Computed values

strained hBN (ε = (+0.7%, +0.7%)) containing the substitutional defects C_B at (0,0), C_N at (0,0), O_N at (-1,0) and Be_B at (1,0) / r²SCAN Berry phase and orbital centroids / Stark dipole: 4.94 D